{"formula": "barium hydride iodide", "sg": "P4/nmm", "xc": "r2SCAN", "hole mass (harmonic mean over directions) [m_e]": 0.722}
{"formula": "SrY2S4", "sg": "P2/m", "xc": "MS2", "hole mass (harmonic mean over directions) [m_e]": 0.889}
{"formula": "LaGaTe2", "sg": "Pmn2_1", "xc": "MS-PBEl", "hole mass (harmonic mean over directions) [m_e]": 0.448, "median energy of the optical transitions [eV]": 3.116}
{"formula": "Rb2K2AgAuP2", "sg": "Pm", "case": "2 + 2 superlattice", "xc": "PBEsol", "remark": "doubtful", "hole mass (harmonic mean over directions) [m_e]": 4.306}
{"formula": "tetragonal BaTiO3", "sg": "P4mm", "xc": "LDA", "remark": "doubtful", "hole mass (harmonic mean over directions) [m_e]": 1.139}
{"formula": "LiHg2InSe2S2", "sg": "C2", "case": "1 + 1 superlattice", "xc": "r2SCAN", "hole mass (harmonic mean over directions) [m_e]": 0.308}
{"formula": "CsRbAg2Cd2Se4", "sg": "P-4m2", "case": "1 + 1 superlattice", "xc": "LDA", "hole mass (harmonic mean over directions) [m_e]": 1.153}
{"formula": "Ba2HFI2", "sg": "P-4m2", "case": "1 + 1 superlattice", "xc": "PBEsol", "remark": "doubtful", "hole mass (harmonic mean over directions) [m_e]": 1.994}
{"formula": "KHSO3", "sg": "P-1", "xc": "PBEsol", "remark": "doubtful", "hole mass (harmonic mean over directions) [m_e]": 4.440}
{"formula": "InGaP2", "sg": "Cmmm", "case": "1 + 1 superlattice", "xc": "mBJ", "hole mass (harmonic mean over directions) [m_e]": 0.350}
{"formula": "Zn2Cd2SeTe3", "sg": "R3m", "case": "2 + 2 superlattice", "xc": "LDA", "hole mass (harmonic mean over directions) [m_e]": 0.143}
{"formula": "BaCaZrPbO6", "sg": "C2/m", "case": "2 + 2 superlattice", "xc": "PBEsol", "remark": "doubtful: two programs disagree under PBEsol", "hole mass (harmonic mean over directions) [m_e]": 2.096}
{"formula": "Cs2Zn2AsP", "sg": "P-6m2", "case": "1 + 1 superlattice", "xc": "PBEsol", "hole mass (harmonic mean over directions) [m_e]": 0.128, "shear modulus (Hill average) [GPa]": 24.02, "Young's modulus (Hill average) [GPa]": 58.88, "highest zone-centre vibration of the computed cell [cm⁻¹]": 280.9, "Poisson's ratio (Hill average)": 0.226, "longitudinal speed of sound in a polycrystal [km/s]": 3.738}
{"formula": "Cd3Zn3SeSTe4", "sg": "P1", "case": "2 + 2 superlattice", "xc": "r2SCAN", "hole mass (harmonic mean over directions) [m_e]": 0.247}
{"formula": "CsNaZn2AsP", "sg": "Pm", "case": "2 + 2 superlattice", "xc": "r2SCAN", "hole mass (harmonic mean over directions) [m_e]": 0.444}
{"formula": "BiSbNb2O8", "sg": "Cm", "case": "1 + 1 superlattice", "xc": "r2SCAN", "remark": "doubtful", "hole mass (harmonic mean over directions) [m_e]": 2.767}
{"formula": "Cu2AlGaTe4", "sg": "Pc", "case": "2 + 2 superlattice", "xc": "r2SCAN", "hole mass (harmonic mean over directions) [m_e]": 0.228}
{"formula": "α-cristobalite germanium dioxide", "sg": "P4_12_12", "xc": "HSE06", "hole mass (harmonic mean over directions) [m_e]": 2.829}
{"formula": "B2AsP", "sg": "P-4m2", "case": "2 + 2 superlattice", "xc": "r2SCAN", "hole mass (harmonic mean over directions) [m_e]": 0.248, "median energy of the optical transitions [eV]": 6.205}
{"formula": "TlRbLi2TeSe", "sg": "P4mm", "case": "1 + 1 superlattice", "xc": "r2SCAN", "remark": "doubtful", "hole mass (harmonic mean over directions) [m_e]": 0.563}
{"formula": "Ag4Si2TeSSe4", "sg": "Cm", "case": "1 + 1 superlattice", "xc": "LDA", "hole mass (harmonic mean over directions) [m_e]": 0.698}
{"formula": "Ru2P2SeS", "sg": "P-1", "case": "4 + 4 superlattice", "xc": "PBEsol", "hole mass (harmonic mean over directions) [m_e]": 0.595}
{"formula": "Ba4AgAuO4F2", "sg": "C2/m", "xc": "HISS+SOC", "remark": "doubtful", "hole mass (harmonic mean over directions) [m_e]": 6.313}
{"formula": "SrCaO2", "sg": "P-3m1", "case": "3 + 3 superlattice", "xc": "MVS", "hole mass (harmonic mean over directions) [m_e]": 1.169}